We ran DFT-PBE on TaNbN2 (space group Imm2) (+3% biaxial strain in the (001) plane) and found that its computed minimum direct energy gap is 0.438 eV.
We ran rigid-ion Morse (force field) on orthorhombic barium strontium tin oxide Ba3SrSn4O12 (space group #25) (+2.4% uniaxial strain along [100]) (remark: doubtful) and found that its strain energy per atom is 5.590 meV/atom and its uniaxial stress (+ tensile, − compressive) is 5.318 GPa.
When Pb2HfTiO6 (space group I4/m) is calculated with DFT-PBE, the enthalpy of formation is -2.44 eV/atom.
When NiCo2B (space group Pnma) is calculated with DFT-PBEsol, the mass per unit volume is 8.603 g/cm^3, the average nearest-neighbour interatomic distance is 2.013 Å, the length of lattice vector a is 5.154 Å, the unit cell dimension b is 6.528 Å, the lattice constant c is 4.299 Å and the avg. NN distance at the Ni site (2 neighbors) is 2.017 Å.
When SnMoS3Se (space group P3m1) is calculated with DFT-r2SCAN (remark: doubtful), the D(E) averaged from about 0.2 eV below to about 0.2 eV above E_F is 0.176 states/eV per atom.
We ran DFT-PBE on wurtzite ZnTe (space group P63mc) (+2.4% biaxial strain in the (0001) plane, other dimensions held) and found that its softest optical mode frequency at q = 0 (negative if unstable) is 35.34 cm-1.
When orthorhombic Ge1 Mo1 Si3 W1 (space group #38) (-2.25% uniaxial strain along [001], other dimensions held) is calculated with DFT-PBE, the strain energy per atom is 10.99 meV/atom and the uniaxial stress (+ tensile, − compressive) is -11.61 GPa.
We ran DFT-PBEsol on cubic strontium osmium gallium oxide Sr2OsGaO6 (space group #225) (remark: not the ground state) and found that its mean atomic volume is 11.9 Å³/atom.